Computed values

1. Al2NiRu [P4/mmm, No. 123], under biaxial strain of +3% in the (100) plane, other dimensions fixed: r2SCAN density of states within about 0.2 eV of the Fermi level 0.233 states/eV per atom, mean Fermi velocity 6.202 10⁵ m/s, energy relative to the unstrained cell 31.09 meV/atom, mean in-plane stress, positive in tension 12.52 GPa
2. Fe4Hf5Ge [P4/mmm, No. 123]: HISS (remark: doubtful: a missing or small moment may come from starting with too little spin, or none) density of states within about 0.2 eV of the Fermi level 0.276 states/eV per atom
3. Re3TaTi [Fmm2, No. 42]: r2SCAN+rVV10 density of states within about 0.2 eV of the Fermi level 0.554 states/eV per atom
4. Sc5In4Ge [P4/mmm], -1.5% biaxial strain in the (110) plane: r2SCAN density of states within about 0.2 eV of the Fermi level 0.930 states/eV per atom, energy relative to the unstrained cell 4.512 meV/atom, mean in-plane stress, positive in tension -2.319 GPa
5. AgTa3 [Cmmm, No. 65], pressurized to 8 GPa: MGGAC density of states within about 0.2 eV of the Fermi level 0.757 states/eV per atom, mean Fermi velocity 4.169 10⁵ m/s
6. Ga2CuPdCa [I-4m2, No. 119]: vdW-DF3-opt1 density of states within about 0.2 eV of the Fermi level 0.452 states/eV per atom
7. RuCo [R-3m, No. 166], pressurized to 9 GPa: vdW-DF2 density of states within about 0.2 eV of the Fermi level 1.358 states/eV per atom, mean Fermi velocity 4.140 10⁵ m/s
8. Fe5Al3 [Cmmm], +1.5% uniaxial strain along [001], other dimensions held: HSE06 (remark: doubtful: the cells may be in different spin or electronic states, so their differences needn't come from the stated change) density of states within about 0.2 eV of the Fermi level 0.278 states/eV per atom, spin polarisation near the Fermi level -15.33 %, largest spin moment on one atom 2.939 μB